Computed values

Ca2RhPtSn4 [Amm2] was studied in DFT (r2SCAN), where its unscreened Drude ħω_p equals 4.34 eV, its lowest of the three principal unscreened plasma energies equals 3.92 eV, its energy of the lowest plasmon mode equals 13.49 eV, its solar-weighted absorptance of an optically thick sample equals 45 %, its visible light transmission (VLT) through a 10 nm film equals 27 % and its width of the hyperbolic region equals 0.00 eV. Within DFT (r2SCAN), Al1 La1 Pd4 [Cmmm] is found to have a shear elastic modulus of 44.7 GPa, a Young's modulus E of 120 GPa, a transverse contraction ratio of 0.35, a density ρ of 9.01 g cm⁻³, a hydrostatic bulk modulus of 131 GPa and an A^U of 0.68. Within r2SCAN+rVV10, Ba2SrBi2 [P-3m1] is found to have a hole effective mass in the ab plane of 1.5 m_e and a c-axis hole mass m_h,c of 0.12 m_e. Cr2RhN [P-6m2] was studied in DFT (r2SCAN), where its average Bader charge of Cr equals 1.12 e, its average Bader charge of Rh equals -0.74 e and its average Bader charge of N equals -1.49 e. Ba1 F5 Gd1 [C2/c] was studied in DFT (r2SCAN), where its average Bader charge of Ba equals 1.74 e, its average Bader charge of Gd equals 2.35 e and its average Bader charge of F equals -0.82 e. Cu4 S4 Zn1 [I4̄2m] was studied in DFT (r2SCAN), where its D(E_F) equals 0.55 per eV per atom. Bi1 Ca4 S1 Sb1 [Cmcm] was studied in r2SCAN+rVV10, where its convex hull distance ΔE_hull equals 81 meV per atom, its crystal binding energy relative to isolated atoms equals 3.91 eV atom⁻¹, its density ρ equals 4.00 g cm⁻³ and its formation energy per atom including spin-orbit coupling equals -1.430 eV atom⁻¹. Within r2SCAN+U, F2 Mg1 Mn1 O8 P2 V1 [P1̄] is found to have an average on-site plus induced spin moment μ_s per Mn of 5 μB and an average on-site plus induced spin moment μ_s per V of 1 μB.